When molybdenum(III) oxide (Mo2O3) (R-3c, no. 167) is calculated with r²SCAN+U (remark: without scattering by spins), the lattice thermal conductivity along the a axis at room temperature from the Boltzmann transport equation with r2SCAN+U is 23.68 W/(m·K), the r2SCAN+U phonon thermal conductivity in the b direction at room temperature from the Boltzmann transport equation is 23.68 W/(m·K), the lattice thermal conductivity along the c axis at room temperature (BTE, r2SCAN+U) is 39.30 W/(m·K), the largest eigenvalue of κ_lat (r2SCAN+U, phonon BTE, T = 300 K) is 39.30 W/(m·K) and the average κ_L at room temperature without isotope scattering (r2SCAN+U, phonon BTE) is 30.20 W/(m·K).
When ReBr3 (monoclinic) is measured, the density is 6.1 g/cm³ (298 K). When ReBr3 (phase not stated) is measured, the cohesive energy is 3.33 eV per atom (heats of formation). When rhenium tribromide (ReBr3) (R-3m, no. 166) is calculated with DFT-r2SCAN, the volumetric mass density is 5.48 g/cm^3, the formation energy ΔE_cp relative to the most competing phases is -119 meV per atom and the cohesive energy E_c is 3.32 eV atom⁻¹.
When NaMgCl3 (Pnma) (temperature: 300) is calculated with DFT-r2SCAN, the lattice thermal conductivity along the c axis at room temperature (BTE, r2SCAN) is 1.21 W/(m·K).
We ran r²SCAN+U on Mo2P4O15 (P21, no. 4) and found that its volumetric mass density is 3.19 g/cm^3 and its formation energy ΔE_cp relative to the most competing phases is -14 meV per atom.
When TiTa3N4 (P-6m2) is calculated with DFT-PBEsol, the volumetric mass density is 12.95 g/cm^3, the formation energy ΔE_cp relative to the most competing phases is 102 meV per atom and the N(E_F) is 0.48 per eV per atom.
When Cu3Ga3Al (P3m1, no. 156) is calculated with DFT-r2SCAN, the volume per atom is 15 Å^3/atom.
When ThPt2CdBi2 (I-42d, no. 122) is calculated with r²SCAN+rVV10, with independent particles, the film k at 248 nm is 2.51 and the film refractive index at 248 nm is 2.25.
When InGaTe3Se2 (Cm) (temperature: 300) is calculated with derived from AMSET without the carriers' screening of phonons (r²SCAN's bands fitted to HSE06's, with spin-orbit coupling), and from the phonons' Boltzmann equation (r²SCAN+rVV10), the peak dimensionless figure of merit for electron carriers at room temperature with the calculated phonon thermal conductivity κ_ph is 0.09.
We ran DFT-r2SCAN on a Ba2HgTaO6(110) slab (Fm-3m, no. 225) and found that its work function φ is 6.0 eV.
When a WFeGe(111) slab (F-43m, no. 216) (ISPIN = 1) is calculated with DFT-r2SCAN (remark: may be polar), the specific surface energy is 2.7 J m-2.
When HgGa2GeAs4 (I-42m) is calculated with DFT-HSE06, the calculated minimum direct band gap is 0.43 eV and the volumetric mass density is 6.14 g/cm^3.
When PdBi2 (I4/mmm, no. 139) is calculated with r²SCAN+rVV10, the E_exf per unit area is 39.4 meV/Å^2 and the exfoliation energy per unit area without the van der Waals term is 18.9 meV/Å^2.
When Sc20Zr7N26 (R-3m, no. 166) is calculated with DFT-r2SCAN, the E_f is -2.1 eV atom⁻¹.
When an YAlSe2S(100) slab (Pnma, no. 62) is calculated with r²SCAN+rVV10, the specific surface energy is 0.7 J m-2.
We ran r²SCAN's bands fitted to HSE06's (with spin-orbit coupling) on LaCuZnP2 (P3m1) (temperature: 900, bands: hse06, carriers: electrons, doping: 19) and found that its bandgap of the input band structure (HSE06 with SOC) is 0.48 eV.
We ran the Boltzmann equation for a metal (r²SCAN, scaled by Ziman's formula, with PBEsol's spin-orbit correction) on ordered Ta0.75Nb0.25Tc (Im-3m, no. 229) (spin-orbit: if heavy) and found that its r2SCAN Ziman electron-phonon resistivity at 77 K, SOC-corrected where applicable is 0.48 μΩ·cm.